Within rev-vdW-DF2, ordered WS0.25Se1.75 in P3m1 ((0001)-plane biaxial strain: +1.6%) is found to have a directional harmonic mean hole mass ⟨1/mh*⟩⁻¹ of 0.964 mₑ, a strain-induced change in total energy of 7.083 meV atom⁻¹ and a half-trace of the in-plane stress tensor (compression negative) of 3.498 GPa.
ordered GaTe0.25Se0.25S0.5 in Fmm2 was studied in DFT (PBE) (remark: doubtful: it includes the strain energy of another functional's geometry), where its formation energy per atom equals -0.38 eV/atom.
Within AM05+U, MnFeC2O6 in R-3 is found to have a total magnetic moment per atom of 0.90 μ_B/atom.
Al3AsS3 in R3m was studied in MACE-MPA-0 (machine-learned potential), where its wavenumber of the lowest-lying optical phonon at the Brillouin zone centre (negative if imaginary) equals 75.87 1/cm.
PbZn3Se2Te2 in R3m was studied in DFT (PBE), where its formation energy per atom equals -0.34 eV/atom.
Within revTPSS, ZrGeSi2O8 in P3m1 is found to have a directional harmonic mean hole mass ⟨1/mh*⟩⁻¹ of 2.032 mₑ.
Within DFT (PBE), C5SnN8 in I-4 (3 GPa) is found to have a calculated VBM–CBM gap of 1.11 eV.
Within PET-OMat-S (machine-learned potential), NaCaAsO4 in Pnma ((001)-plane biaxial strain: +3%) (remark: without LO-TO splitting) is found to have a highest optical phonon frequency at Γ of 826 1/cm.
Within PW91, TiSi3O8 in Cmmm (-2.4% biaxial strain in the (100) plane) is found to have a directional harmonic mean hole mass ⟨1/mh*⟩⁻¹ of 1.530 mₑ.
Fe4Co3Ni in P4/mmm was studied in EAM (force field), where its K0 equals 172 GPa.
PbMgS2 in P3m1 was studied in PET-OMat-S (machine-learned potential), where its V/N equals 28.9 Å³/atom.
Within PET-OMAD-S (machine-learned potential), CaHg5 in P6/mmm is found to have a V/N of 25.3 Å³/atom.
HfSiC2 in R3m (+1.5% axial strain along [1-100] at fixed cross-section) was studied in DFT (PBEsol), where its directional harmonic mean hole mass ⟨1/mh*⟩⁻¹ equals 1.076 mₑ.
WReS3Se in P3m1 was studied in MACE-MPA-0 (machine-learned potential) (remark: doubtful: it includes the strain energy of another functional's geometry), where its formation energy per atom equals -0.47 eV/atom.
MgZn5O6 in P-3m1 was studied in DFT (PBE), where its V/N equals 10.1 Å³/atom.
Within WC, Ba3SrZr2O8 in Amm2 (remark: doubtful) is found to have a directional harmonic mean hole mass ⟨1/mh*⟩⁻¹ of 1.796 mₑ.